Computed values

GGA-PBEsol run on σ-Ta2Al, under biaxial strain of +3.6% in the (110) plane, other dimensions fixed finished: calculated energy band gap = 0.00 eV [expt.: unstrained Ta2Al (P42/mnm): band gap = 0 eV (metallic, no gap)]